Computed values

When Co5 O8 Zn1 (F-43m, No. 216) is calculated with PBE+U, the maximum local spin moment is 2.650 Bohr magnetons.
When Co1 Te2 Zn1 (P-4m2, No. 115) (ε_biax = +3% in the (001) plane, all other strains zero) is calculated with PBEsol+U, the maximum local spin moment is 2.368 Bohr magnetons.
We ran PBE+U on EuAl2Ge2O8 (P-3) and found that its maximum local spin moment is 6.740 Bohr magnetons.
We ran DFT-PBEsol on perovskite YCrO3 (+3% equibiaxial strain in (001)) (remark: not the ground state) and found that its maximum local spin moment is 2.348 Bohr magnetons, its E(ε) − E(0) is 18.87 meV per atom and its mean in-plane normal stress in the tension-positive convention is 9.169 GPa. Measurements on unstrained YCrO3 (Pnma) find an ordered moment of 2.96 μB (for Cr, 4.2 K).
We ran DFT-r2SCAN on Ca1 Cr1 O5 Sn1 (C2/c, No. 15) and found that its maximum local spin moment is 2.170 Bohr magnetons.
We ran DFT-PBE on C4 Cr1 Lu2 Mn1 (Pmmn, No. 59) and found that its maximum local spin moment is 1.990 Bohr magnetons.
When Cr2 Mo4 O17 Sc1 (P-3m1, No. 164) is calculated with DFT-r2SCAN, the maximum local spin moment is 2.350 Bohr magnetons.
We ran SCAN on Cd1 Lu1 V1 (Fmm2, No. 42) and found that its maximum local spin moment is 2.708 Bohr magnetons.
We ran DFT-PBEsol on Hf2 Nb1 O8 V1 (Cmm2, No. 35) (uniaxial strain ε = -3% along [100]) and found that its maximum local spin moment is 1.673 Bohr magnetons and its uniaxial stress σ (positive in tension) is -13.37 GPa.
We ran PBE+U on Bi1 K3 O8 V2 (P-3m1, No. 164) and found that its maximum local spin moment is 0.000 Bohr magnetons.
We ran HSEsol on H1 Mn2 N1 (R-3m, No. 166) and found that its maximum local spin moment is 2.921 Bohr magnetons.
When Hf1 Ni1 Sb1 (Pnma, No. 62) is calculated with DFT-PBE, the maximum local spin moment is 0.000 Bohr magnetons.
We ran DFT-r2SCAN on a 2D slab of Cl2 Co1 (+2% in-plane uniaxial strain perpendicular to the shortest lattice vector) and found that its maximum local spin moment is 2.634 Bohr magnetons.
When NaMnSn2F11 (C2/m) is calculated with PBE+U, the maximum local spin moment is 4.680 Bohr magnetons.
We ran HSE06+D3(BJ) on NdBi2O4Br (P4/mmm) and found that its maximum local spin moment is 2.831 Bohr magnetons.
We ran r2SCANh+D4 on PaCl4 (I41/amd) and found that its maximum local spin moment is 0.918 Bohr magnetons.
We ran PBE+U on Cr1 Nb1 O4 (I41md, No. 109) and found that its maximum local spin moment is 2.930 Bohr magnetons.
We ran PBE+U on NiIn2F8 (P21/c) and found that its maximum local spin moment is 1.850 Bohr magnetons.
We ran DFT-PBEsol on Cd1 Co1 F4 (Cmmm, No. 65) (AFM stacking of FM (110) layers) and found that its maximum local spin moment is 2.534 Bohr magnetons and its energy relative to the ferromagnetically initialized state is -3.58 meV per Co atom.
When Dy2IrNi (Fm-3m) (+1.5% uniaxial strain along [001], other dimensions held) is calculated with DFT-PBEsol, the maximum local spin moment is 4.691 Bohr magnetons.
When Ba4 Fe1 Ni1 O8 (Pc, No. 7) (+2.25% equibiaxial strain in (001)) is calculated with r2SCAN+rVV10, the maximum local spin moment is 2.819 Bohr magnetons.
We ran DFT-PBE on Mn1 O1 S1 Zn1 (P3m1, No. 156) (uniaxial strain ε = -2.25% along [0001]) and found that its maximum local spin moment is 4.422 Bohr magnetons, its E(ε) − E(0) is 2.793 meV per atom and its uniaxial stress σ (positive in tension) is -2.243 GPa.
When Cs5 Mn3 O6 (I-42d, No. 122) is calculated with PBE+U, the maximum local spin moment is 4.430 Bohr magnetons.
When As1 Eu1 Fe2 P1 (I4mm, No. 107) is calculated with DFT-PBE, the maximum local spin moment is 6.491 Bohr magnetons.